ScGa5N6 (P3m1, No. 156)
functional: PBEsol
lowest optical phonon frequency at Γ (imaginary shown as negative): 58.80 1/cm
mean clamped-ion dielectric constant: 6.172
average lattice thermal conductivity at 300 K: 87.93 W/mK
lattice thermal conductivity κ_⊥ (normal to c) at 300 K: 106.8 W/mK
direction-averaged lattice contribution to the thermal conductivity at 300 K with every element isotopically pure: 99.62 W/mK
zero-frequency electronic refractive index (directional average): 2.484

Cs2PdF3Cl (Amm2, No. 38)
functional: HSE06
remark: doubtful
hole conductivity effective mass (directional harmonic mean): 3.225 m0

ordered HgSe0.4Te0.6 (R3m, No. 160)
functional: HISS
average volume per atom: 32.2 Å³ per atom

epsilon-triiron nitride
functional: PBEsol
lowest optical phonon frequency at Γ (imaginary shown as negative): 137.5 1/cm

WRu2Cu (Fm-3m)
functional: MACE-MPA-0 (machine-learned potential)
average volume per atom: 14.0 Å³ per atom

YScCu2O2Se2 (P4mm)
functional: r²SCAN+D3(BJ)-ATM
effective mass of electrons: 1.90 m0

L12 Pt3Sn (Pm-3m)
functional: r²SCAN
theoretical density: 17.92 g/cm^3
mean NN distance: 2.846 Å
a-axis lattice constant: 4.025 Å
mean bond length between the Sn site and its 12 nearest neighbours: 2.846 Å
measured: a = 3.993 Å (ordered Cu3Au type)

Ti2NbIr9 (P-3m1, No. 164)
functional: PBEsol
electronic density of states near the Fermi level (within about 0.4 eV): 0.582 states/eV per atom
modulus of rigidity (Hill average): 200.5 GPa
Young's modulus E in the Hill approximation: 501.7 GPa
maximum zone-centre vibrational frequency of the computational cell: 261.6 1/cm
mixing enthalpy with respect to Pm-3m TiIr3 and Pm-3m NbIr3: -8.715 meV per atom
VRH Poisson's ratio: 0.251

YPdP (F-43m)
functional: PET-OMAD-S+D3(BJ) (machine-learned potential)
polycrystalline longitudinal sound velocity: 5.146 km s⁻¹
v_t (polycrystal): 2.508 km s⁻¹
Debye characteristic temperature from elastic data: 314.3 K

AgRbBi2S4 (C2)
functional: DSH
computed VBM–CBM gap: 2.33 eV

CdZn3S3Te (P3m1, No. 156)
functional: r²SCAN+D4
computed VBM–CBM gap: 0.00 eV

ZrNb3Al2C2 (P3m1, No. 156)
functional: PBEsol
modulus of rigidity (Hill average): 114.6 GPa
Young's modulus E in the Hill approximation: 281.0 GPa
C11: 316.0 GPa
C12: 91.92 GPa
C13: 108.9 GPa
C33: 286.8 GPa